First-principles data

Compound & Symmetry & Functional & Remark & Result \\
\hline
BaPt3P2 & C2/m & r2SCAN & - & energy above hull 0.0 meV/atom; cohesive energy 5.25 eV/atom; density 10.71 g/cm³; formation energy with spin-orbit coupling -0.902 eV/atom \\
Nb$_{3}$Mo$_{4}$ & R$\bar{3}$, #148 & r2SCAN & metallic, and in good metals electrons carry most of the heat & bulk over shear modulus 2.61; longitudinal sound speed 6.06 km/s; transverse sound speed 3.05 km/s; mean sound speed 3.42 km/s; Debye temperature 400 K; minimum lattice thermal conductivity 1.0 W/(m K) \\
Sr$_{5}$AgZn$_{4}$ & P4/mmm, #123 & r2SCAN & - & volume 29.4 Å³/atom \\
BaLaF$_{5}$ & C2/c, #15 & r2SCAN & - & distance to the next valence band 0.00 eV \\
K$_{2}$TlGa$_{3}$F$_{12}$ & R$\bar{3}$m, #166 & r2SCAN & - & electrons per atom (filled shells, Ga 4s) 0.4; band centre from the valence band top (filled shells, Ga 4s) -6.89 eV; electrons per atom (filled shells, Ga 4p) 0.6; band centre from the valence band top (filled shells, Ga 4p) -4.86 eV; electrons per atom (filled shells, F 2p) 5.6; band centre from the valence band top (filled shells, F 2p) -3.27 eV \\
RhGeO4 & I41md & r2SCAN & - & log moment slope with log volume 0.09; hydrostatic bulk modulus 256 GPa \\
Sc$_{4}$Rh$_{2}$CuGa & R$\bar{3}$m, #166 & r2SCAN & - & elastic constant (C11) 182 GPa; elastic constant (C12) 91.2 GPa; elastic constant (C13) 83.7 GPa; elastic constant (C33) 184 GPa; elastic constant (C44) 38.4 GPa; elastic constant (C14) -8.8 GPa \\
CaP$_{3}$ (calcium triphosphide) & P$\bar{1}$, #2 & r2SCAN & - & mean Bader basin volume (Ca) 13.9 Å³; mean Bader basin volume (P) 22.4 Å³ \\
K$_{5}$Br$_{4}$F & I4/mmm, #139 & r2SCAN+rVV10 & - & electron density of states mass 0.54 m_e; effective density of conduction states at 300 K 9.9e+18 per cm³; distance to the next conduction band 0.79 eV; hole mass 2.9 m_e; hole density of states mass 4.6 m_e; effective density of valence states at 300 K 2.5e+20 per cm³ \\
Rb2CaCeO4 & P2/m & r2SCAN & - & electrons per atom (filled shells, Rb 4p) 5.9; band centre from the valence band top (filled shells, Rb 4p) -10.21 eV; electrons per atom (filled shells, Ce 5d) 1.5; band centre from the valence band top (filled shells, Ce 5d) -1.95 eV; electrons per atom (filled shells, Ce 4f) 0.9; band centre from the valence band top (filled shells, Ce 4f) -0.77 eV \\
Nb$_{6}$CrGa & Pm$\bar{3}$, #200 & r2SCAN & - & elastic constant (C11) 315 GPa; elastic constant (C12) 94.8 GPa; elastic constant (C44) 71.3 GPa \\
TaNbB$_{2}$ & Amm2, #38 & r2SCAN & - & plasma frequency 4.92 eV; rms Fermi velocity 7.04 ×10⁵ m/s; resistivity times mean free path 14.7 ×10⁻¹⁶ Ω m²; lowest plasma frequency 4.24 eV; highest plasma frequency 5.27 eV; resistivity times mean free path along best axis 13.0 ×10⁻¹⁶ Ω m² \\